Computed values

VTiGe2Si2 [F222] (on the lattice of HfTiGe2Si2) was studied in DFT-PBEsol, where its average distance from each atom to its closest neighbor equals 2.630 Å and its avg. NN distance at the V site (10 neighbors) equals 2.775 Å.

InGaAlN3 [P3m1, no. 156] (-2.25% biaxial strain in (0001), no Poisson relaxation) was studied in DFT-PBE, where its average distance from each atom to its closest neighbor equals 1.944 Å, its minimum first-shell distance around Ga equals 1.957 Å and its longest Ga–neighbour distance in the first coordination sphere equals 1.971 Å.

An atomically thin sheet of SnTiS2Se2 was studied in DFT-PBE, where its average distance from each atom to its closest neighbor equals 2.519 Å, its thickness excluding van der Waals radii equals 3.017 Å, its lattice constant a equals 3.583 Å, its lattice parameter b equals 6.512 Å and its avg. NN distance at the Ti site (6 neighbors) equals 2.535 Å.

Within PBE+D3(BJ), Pt4Se5Te3 [P3m1, no. 156] (uniaxially strained by +3% along [1-100], zero transverse strain) is found to have an average distance from each atom to its closest neighbor of 2.604 Å, a minimum first-shell distance around Te of 2.647 Å and a longest Te–neighbour distance in the first coordination sphere of 2.699 Å.